compound, space group, system, lab value, theory, result
ZrS3, P21/m, -, "smallest direct gap = 2.57 eV (ZrSe3 type, single crystal, E perpendicular to b, optical absorption)", DFT-HSE06, calculated minimum direct energy gap 2.07 eV
Sc2TcGe2, C2/m, -, -, DFT-r2SCAN, ΔHf -0.70 eV atom⁻¹
Hf1 La1 Pd6(110) surface, "P4/mmm, tetragonal", -, -, DFT-r2SCAN, workfunction 3.69 eV
AlB2-type YSi₂, -, -, -, DFT-r2SCAN, ratio of the second-largest to the largest principal plasma energy 1; solar absorption efficiency of a flat surface 30 %; −ε′/ε″ (1064 nm) 0.30; R(1064 nm) 67 %; polarization contrast in reflectance at 1064 nm 17 points
Cd4 Er1 Sr1, "P6/mmm, hexagonal", -, -, r2SCAN with the coupling to phonons, r2SCAN Sommerfeld coefficient 8.04 mJ/(mol K²)
Ga1 Ni2 Ta1(211) surface, "Fm-3m, cubic", no spin, -, DFT-r2SCAN, E_surf 2.27 J m-2
fcc Cu, -, -, -, "r2SCAN, with independent particles", extinction coefficient k of the film at 365 nm 2.31; Re(ñ) of the film at 365 nm 1.41
Ca2 In1 N1, "Cmcm, orthorhombic", -, -, r2SCAN+rVV10, "ratio of the second-largest to the largest principal plasma energy 0.69; solar absorption efficiency of a flat surface 52 %; T_vis (daylight, 10 nm thick film) 41 %; −ε′/ε″ (633 nm) 0.00; R(633 nm) 47 %; polarization contrast in reflectance at 633 nm 25 points"
Ca2BiF, Cmcm, "temperature: 900, bands: hse06, carriers: electrons, doping: 19", -, strained cells' stresses (r2SCAN), longitudinal (P-wave) modulus fed into AMSET 83 GPa
cubic antiperovskite Na₃OBr, -, -, bulk modulus = 58.6 GPa (cubic), DFT-r2SCAN, K0 36 GPa
Ca2 O4 Si1, "Fd-3m, cubic", -, -, DFT-HSE06, calculated band gap Eg 4.02 eV
Cd4 Ge1 Se6, "Cc, monoclinic", -, -, phonons at Γ and the response to a field (r2SCAN+rVV10), low-frequency dielectric constant used as input to AMSET 12.1; effective polar optical phonon energy ħω_po 18 meV
Cu1 Sn3 Zr5, "P6₃/mcm, hexagonal", -, -, DFT-r2SCAN, mass density 7.65 g/cm³; formation energy ΔEcp relative to the most competing phases -16 meV per atom; cohesive energy of the solid 5.28 eV atom⁻¹; density of states at the Fermi level 0.75 per eV per atom
Bi2OS2, P4/nmm, -, -, "a thermal average over PBEsol's bands (fitted to HSE06's, with spin-orbit coupling)", "m*_cond (electrons, HSE06 bands) 0.168 m₀"
Al1 Sc2 Si1, "Amm2, orthorhombic", -, -, anisotropic Eliashberg theory in r2SCAN, "anisotropic Eliashberg Tc (r2SCAN, with any spin-orbit correction) 0.0 K"
Li3CrO4, Pmn21, start: r²SCAN+U, -, spin-polarised G0W0 from r2SCAN+U (with r2SCAN+U's spin-orbit coupling added), lowest unoccupied d level relative to the conduction band minimum from G₀W₀ on top of r²SCAN+U including spin-orbit coupling 0.00 eV